Computed values

[PBEsol] La2IrPd (Fm-3m, No. 225), (110)-oriented surface, d_slab = 5.0 Å: surface energy γ = 0.75 J/m2
[HSE06] Rb2YScS4 (P-3m1, No. 164), (11-20)-oriented surface, d_slab = 9.8 Å: calculated bandgap energy = 2.92 eV
[BLYP] Sn2TiO4 (P42/mbc, No. 135), substitutional phosphorus on the tin site (PSn), 1 of 8 replaced (remark: doubtful: it includes the strain energy of another functional's geometry): ΔE_sub = 0.62 eV
[N12] Ta6W5Ru (Immm), (001) surface, 6.8 Å film (remark: doubtful: it includes the strain energy of another functional's geometry): surface energy γ = 3.48 J/m2
[PET-MAD-S 1.6+D3(BJ) (machine-learned potential)] BiSb5SeTe8 (Cm, No. 8), two-dimensional crystal, number of layers: 1: cleavage energy Ecl = 0.34 J/m2
[HSE06] BaSr2TeS2 (Cc): mass density = 4.263 g/cc, mean nearest-neighbour distance = 3.065 angstrom, a = 7.842 angstrom, lattice constant b = 13.62 angstrom, c = 7.806 angstrom, conventional unit cell angle β = 109.5 °
[PET-OMat-S (machine-learned potential)] A15 Cr3Ge, substitutional copper on the germanium site (CuGe), 1 of 8 replaced: ΔE_sub = 1.60 eV
[r²SCAN] CuGaCl2I2 (P1, No. 1), neutral gallium vacancy (VGa), 36-atom supercell: net spin magnetic moment per cell = 1 μB, maximum site-projected spin moment = 0.300 μB
[SOGGA] Nb6Mo5Al (C2/m, No. 12): density of states within about 0.4 eV of the Fermi energy = 0.643 states/eV per atom
[r²SCAN] ordered BaZr0.5Ti0.5O3 (Fm-3m, No. 225), substitutional antimony on the titanium site (SbTi), 1 of 4 replaced (remark: doubtful): net spin magnetic moment per cell = 0.333 μB, maximum site-projected spin moment = 0.075 μB
[PBEsol] Ta4Mo3 (R3m), (11-20) surface, 4.5 Å film: density of states within about 0.2 eV of the Fermi energy = 1.249 states/eV per atom
[PBEsol] RbPtO6I (P312, No. 149), (11-20)-oriented surface, d_slab = 7.8 Å: calculated direct gap Eg,dir = 0.387 eV
[PBEsol] Sc2Rh5GaB2 (P4/mbm), neutral Ga-on-Rh antisite (14-fold site), 40-atom cell, from the pure elements: defect formation energy = 2.07 eV
[TM] La8AgSn2 (C2/m, No. 12): density of states within about 0.4 eV of the Fermi energy = 1.219 states/eV per atom
[RS-DDH] IrN2 (P21/c): calculated width of the largest electronic gap close to EF = 0.745 eV, calculated HOMO-LUMO energy gap ΔEHL = 0.745 eV
[HSE06] YSc2In2N5 (I4/mmm), (110) surface, 7.0 Å film: calculated bandgap energy = 1.20 eV